Computed values

derived from Eliashberg theory (on r²SCAN's linear response, with PBEsol's spin-orbit correction) predicts that A15 Ta₃Sb has a depairing current density J_d of the defect-free crystal of 0.00 MA/cm².